According to DFT (PBEsol), Pb$_{2}$Sn$_{3}$Si$_{3}$ (#156) (ε$_{biax}$ = +1% in the (10-10) plane, all other strains zero) has an E$_{strain}$ of 2.204 meV atom⁻¹ and a mean in-plane stress (negative in compression) of 1.131 GPa. According to PBEsol+D3, GaB$_{2}$N$_{2}$P (#119) (-1.2% biaxial strain parallel to (001)) has an E$_{strain}$ of 3.881 meV atom⁻¹ and a mean in-plane stress (negative in compression) of -5.023 GPa. According to PET-MAD-S 1.6 (machine-learned potential), Pd$_{3}$Mg$_{2}$Sb (#164) (-1.2% biaxial strain parallel to (0001)) has an E$_{strain}$ of 2.833 meV atom⁻¹ and a mean in-plane stress (negative in compression) of -2.303 GPa. According to GFN1-xTB (tight binding), SnGe$_{5}$ (#44) (+1.5% biaxial strain parallel to (010)) has an E$_{strain}$ of 4.500 meV atom⁻¹ and a mean in-plane stress (negative in compression) of 1.822 GPa. At the SevenNet-0 (machine-learned potential) level, AlGa$_{5}$P$_{2}$As$_{4}$ (#146) (+2.4% axial strain in the [1-100] direction) shows an E$_{strain}$ of 3.268 meV atom⁻¹ and a tension-positive uniaxial stress of 1.926 GPa. According to rigid-ion Morse (force field), BaMg2O3 (Immm) (+1.6% biaxial strain in the (100) plane, other dimensions held) has an E$_{strain}$ of 4.817 meV atom⁻¹ and a mean in-plane stress (negative in compression) of 3.484 GPa. According to r2SCAN+D3(BJ), PtSSe (#12) (ε$_{biax}$ = +2.4% in the (100) plane, all other strains zero) has an E$_{strain}$ of 15.66 meV atom⁻¹ and a mean in-plane stress (negative in compression) of 4.719 GPa. According to r2SCAN meta-GGA, Ba2LaBiO6 (C2/m) (-3% uniaxial strain along [010]) has an E$_{strain}$ of 6.626 meV atom⁻¹ and a tension-positive uniaxial stress of -4.161 GPa. At the DFT (PBEsol) level, InAlP2 (P-4m2) (+1% biaxial strain in the (001) plane) shows an E$_{strain}$ of 1.444 meV atom⁻¹ and a mean in-plane stress (negative in compression) of 1.024 GPa. According to rVV10, Al$_{2}$Mg$_{2}$S$_{2}$Se$_{3}$ (#164) (-3% axial strain in the [1-100] direction) has an E$_{strain}$ of 5.526 meV atom⁻¹ and a tension-positive uniaxial stress of -2.561 GPa. At the DFT-LDA level, boron nitride (BN) (#42) ([100]–[010] shear strain: +1.5%) shows an E$_{strain}$ of 0.076 meV atom⁻¹ and a shearing stress (τ) of 0.194 GPa. According to PET-MAD-S 1.6 (machine-learned potential), β-MoGe2 (I4/mmm) (+3% shear strain between [001] and [100]) has an E$_{strain}$ of 6.439 meV atom⁻¹ and a shearing stress (τ) of 4.635 GPa. According to r2SCAN meta-GGA, Mg5SSeTe3 (#160) (uniaxial strain ε = +0.8% along [0001]) has an E$_{strain}$ of 0.355 meV atom⁻¹ and a tension-positive uniaxial stress of 0.479 GPa. At the GAM level, Zn$_{3}$MgSe$_{3}$Te (#38) (-3% biaxial strain parallel to (001)) shows an E$_{strain}$ of 10.13 meV atom⁻¹ and a mean in-plane stress (negative in compression) of -1.983 GPa. At the MACE-MPA-0+D3(BJ) (machine-learned potential) level, Co$_{4}$P$_{4}$SeS$_{3}$ (#146) (+2.4% biaxial strain parallel to (10-10)) shows an E$_{strain}$ of 15.51 meV atom⁻¹ and a mean in-plane stress (negative in compression) of 7.385 GPa. At the r2SCAN meta-GGA level, Al$_{4}$CdAs$_{4}$S (#160) (+0.75% biaxial strain parallel to (0001)) shows an E$_{strain}$ of 1.200 meV atom⁻¹ and a mean in-plane stress (negative in compression) of 1.141 GPa. At the MACE-MPA-0 (machine-learned potential) level, MnCo2Al (Fm-3m) (+1.6% biaxial strain in the (001) plane, other dimensions held) shows an E$_{strain}$ of 7.109 meV atom⁻¹ and a mean in-plane stress (negative in compression) of 5.832 GPa. According to DFT (PBEsol), GeSi$_{2}$ (#74) (-3% biaxial strain parallel to (001)) has an E$_{strain}$ of 19.60 meV atom⁻¹ and a mean in-plane stress (negative in compression) of -5.199 GPa. According to PBEsol+D3, CN (Pnnm) (-4.5% biaxial strain in the (010) plane) has an E$_{strain}$ of 86.85 meV atom⁻¹ and a mean in-plane stress (negative in compression) of -52.57 GPa. According to BEEF-vdW, InAsS (P21/m) (+2.4% uniaxial strain along [100], other dimensions held) has an E$_{strain}$ of 0.951 meV atom⁻¹ and a tension-positive uniaxial stress of 0.572 GPa. According to PET-OMat-S (machine-learned potential), Ni$_{2}$LuSi$_{2}$ (#139) (+2% axial strain in the [100] direction) has an E$_{strain}$ of 3.329 meV atom⁻¹ and a tension-positive uniaxial stress of 3.738 GPa. According to PET-OMat-S (machine-learned potential), ZnHgCd$_{2}$S$_{4}$ (#160) (+3% axial strain in the [1-100] direction) has an E$_{strain}$ of 3.551 meV atom⁻¹ and a tension-positive uniaxial stress of 1.548 GPa. According to WC, macedonite (lead titanate) (+1.5% axial strain in the [110] direction) has an E$_{strain}$ of 1.822 meV atom⁻¹ and a tension-positive uniaxial stress of 3.239 GPa. According to r2SCAN meta-GGA, AlInSb$_{2}$ (#160) (+1.6% strain along the [11-20] axis, no transverse cell relaxation) has an E$_{strain}$ of 2.252 meV atom⁻¹ and a tension-positive uniaxial stress of 1.377 GPa. At the Tersoff (force field) level, β-cristobalite SiO2 (I-42d) (+3% biaxial strain in the (110) plane) shows an E$_{strain}$ of 9.300 meV atom⁻¹ and a mean in-plane stress (negative in compression) of 3.137 GPa. At the rev-vdW-DF2 level, t-selenium (-2% biaxial strain parallel to (0001)) shows an E$_{strain}$ of 3.048 meV atom⁻¹ and a mean in-plane stress (negative in compression) of -0.627 GPa. At the DFT-LDA level, scheelite-type yttrium orthovanadate (+2% axial strain in the [001] direction) shows an E$_{strain}$ of 2.449 meV atom⁻¹ and a tension-positive uniaxial stress of 3.439 GPa. According to r2SCAN meta-GGA, wurtzite AlAs (P63mc) (+2.4% uniaxial strain along [0001]) has an E$_{strain}$ of 5.975 meV atom⁻¹ and a tension-positive uniaxial stress of 3.484 GPa. At the PET-MAD-S 1.6 (machine-learned potential) level, Pd$_{2}$V (#71) (-1.6% axial strain in the [001] direction) shows an E$_{strain}$ of 1.947 meV atom⁻¹ and a tension-positive uniaxial stress of -2.925 GPa. At the SevenNet-l3i5 (machine-learned potential) level, L12 Pd$_{3}$Ti (#221) (+1% biaxial strain parallel to (001)) shows an E$_{strain}$ of 1.832 meV atom⁻¹ and a mean in-plane stress (negative in compression) of 1.897 GPa. According to BEEF-vdW, Hg$_{3}$CdO$_{4}$ (#6) (+2% biaxial strain parallel to (010)) has an E$_{strain}$ of 3.789 meV atom⁻¹ and a mean in-plane stress (negative in compression) of 1.727 GPa. According to rigid-ion Morse (force field), ZrSrSi$_{2}$O$_{7}$ (#5) (ε$_{biax}$ = +2% in the (001) plane, all other strains zero) has an E$_{strain}$ of 10.30 meV atom⁻¹ and a mean in-plane stress (negative in compression) of 6.086 GPa.